First-principles data

a shorted capacitor of wurtzite Al0.67Sc0.33N (0001) between Pt(111) electrodes, 8 cation planes thick, ordered alloy with zigzag chains of the rarer cation, fcc Pt strained to fit the film, abrupt single-domain model, polarized from bottom to top, with one added H atom in the layer of cation plane 4 from the bottom, one per 55 Å², neutral cell
functional: r2SCAN+rVV10
remark: not checked against measurements
formation energy of the added H (relative to H2 at 0 K, uncorrected): 0.55 eV
number of electrons that the defect gives the bottom electrode's own atoms (Bader): 0.17
number of electrons that the defect gives the top electrode's own atoms (Bader): 0.15
Bader charge of the added H: 0.36 e

rocksalt magnesium monoxide, Nb_Mg, total magnetic moment 1 μB for q = +2 and 2 μB for q = +1
functional: hybrid DFT (HSE06)
remark: such energies were too low in their lab check
vertical emission energy if radiative (electron capture at charge +2): 1.61 eV
vertical photoionization energy (electron release from charge +1): 4.16 eV
vertical emission energy if radiative (hole capture at charge +1): 2.38 eV
vertical photoionization energy (hole release from charge +2): 4.93 eV

inverse spinel dizinc stannate [P4122], Ir_Sn
functional: DFT (r2SCAN)
remark: the spin is unsure
local moment on the Ir atom (charge 0, in its PAW sphere): 0.69 μB

fluorinated wurtzite ZnO(0001), with 5.6 bridging F per nm², surface F atom (bonded to Si of the adsorbate; 0.7 Å above the adsorbate-free surface's top heavy atom) beside reacted SiMe3Cl (split into C3H9FSi (with F from the slab, with no bond to the surface) and Cl (on Zn)), adsorbate coverage of 0.92 per nm²
functional: HSE06 ΔSCF on r2SCAN+rVV10 geometries
remark: its lab check passed, but had no case like this; the slab has an unscreened polarization field; the slab's own field lowers the top's lines by roughly 0.2 eV against the substrate's; other products may be lower
core-level F 1s binding energy (from the vacuum level of the adsorbate-free surface, calibrated to one measured line): 692.00 eV

amorphous ternary oxide containing indium and zinc in a mole ratio of 1 to 2, O atom (neighbours Zn at 1.85 Å (which has 3 O), Zn at 1.97 Å (4 O), In at 2.11 Å (5 O), In at 2.46 Å (6 O)), quench 7, defect-free, rearranged to lower energy, 1 eV broadening, energies calibrated to expt. ZnO peak
functional: LAK with a full core hole on r2SCAN geometries
remark: such values missed their lab check; a learned potential made the glass
onset of the O K-edge absorption (where the cross-section reaches 0.25 Mb): 531.28 eV
centroid of the O K-edge absorption (over 528 to 548 eV): 538.49 eV
peak energy of the O K-edge absorption (1st of 3 peaks): 532.2 eV
peak energy of the O K-edge absorption (2nd of 3 peaks): 537.5 eV
peak energy of the O K-edge absorption (3rd of 3 peaks): 542.9 eV

atomic nitrogen bound to Ru(0001) in the presence of 1.9 preadsorbed Cp ligands per nm², A = 1.59 nm²
functional: RPBE//rev-vdW-DF2
remark: the same calculation in rev-vdW-DF2 missed its lab check on clean surfaces; the clean surface's cell may differ in width
change in adsorption energy from the clean surface (positive if weaker): 0.07 eV

hexagonal VN (vanadium(III) nitride) [P-6m2], Ag diffusing by the vacancy mechanism, on the V sublattice, in a pair with one V vacancy
functional: DFT (r2SCAN)
remark: a structure wasn't relaxed in its final electronic state
Bader charge of Ag (in the lowest state): 0.52 e
magnetic moment of Ag (in the lowest state): 0 μB
relaxation volume (in the lowest state): 4.3 Å³
shortest Ag-N distance (in the lowest state): 2.18 Å
shortest Ag-V distance (in the lowest state): 2.61 Å

Si0.5Ge0.5(100), with OH on each dimer's Si and H on its Ge, on alternate sides of the row, etch step (*Ge)2(*GeH)Si(OH) + HF(g) + H2O(g) → (*Ge)(*GeH)SiF(OH) + *GeH + H2O(g) (HF breaking the Si-Ge back bond, with H2O as the proton's relay), at the Si that starts bonded to O at 1.66, Ge at 2.39, Ge at 2.39 and Ge at 2.46 Å, whose 2.39 Å bond breaks, 1.22 nm² cell
functional: r2SCAN+rVV10
remark: not checked against measurements; one random arrangement of the alloy
co-adsorption energy of both molecules before reaction (negative if bound): -1.32 eV
reaction energy (from the separated reactants to the separated products): -0.74 eV
reaction energy (from the separated reactants to the separated products, at the best site found): -0.89 eV
reaction energy (from the separated reactants to the adsorbed products, before desorption): -1.34 eV